Computed values

With r2SCAN+rVV10, we obtain for Im-3m Na(110) on P-3m1 Ge2Sb2Te5(0001) a smallest cross-interface atomic separation of 3.03 Å and an interface dipole barrier of -1.17 eV.
Calculations on LaPt2(110) grown on La2Zr2O7(110) with r2SCAN+rVV10 yield a smallest cross-interface atomic separation of 2.32 Å and an interface dipole barrier of 1.18 eV.
Calculations on Pm-3m TiRu(100) on F-43m CdTe(100) with r2SCAN+rVV10 yield a smallest cross-interface atomic separation of 2.66 Å and an interface dipole barrier of -0.51 eV.
Calculations on β-W(100) grown on MgCN2(01-12) with r2SCAN+rVV10 yield a smallest cross-interface atomic separation of 2.19 Å and an interface dipole barrier of 2.21 eV.
Calculations on P63/mmc Ti(0001) on Fm-3m MgS(100) with r2SCAN+rVV10 yield a smallest cross-interface atomic separation of 2.61 Å and an interface dipole barrier of 2.41 eV.
Calculations on CuSe2(010) grown on MgGeN2(010) with r2SCAN+rVV10 yield a smallest cross-interface atomic separation of 1.88 Å and an interface dipole barrier of 1.40 eV.
Calculations on CoSn2(110) grown on HgCdTe2(001) [zincblende (100)] with r2SCAN+rVV10 yield a smallest cross-interface atomic separation of 2.62 Å and an interface dipole barrier of 0.07 eV.
With r2SCAN+rVV10, we obtain for BaZnO2(10-10) grown on BaTiSi3O9(0001) a smallest cross-interface atomic separation of 1.61 Å and an interface dipole barrier of -1.03 eV.
Calculations on Nb3Pt(100) grown on Y3TaO7(010) with r2SCAN+rVV10 yield a smallest cross-interface atomic separation of 2.00 Å and an interface dipole barrier of 0.71 eV.
With r2SCAN+rVV10, we obtain for Fe(100) grown on orthorhombic BaTiO3(100) a smallest cross-interface atomic separation of 1.90 Å and an interface dipole barrier of -1.14 eV.
With r2SCAN+rVV10, we obtain for NdTe(100) grown on Ag2MoO4(110) a smallest cross-interface atomic separation of 2.16 Å and an interface dipole barrier of -1.32 eV.
Calculations on MgAu(110) grown on SnS2(0001) with r2SCAN+rVV10 yield a smallest cross-interface atomic separation of 2.53 Å and an interface dipole barrier of -1.17 eV.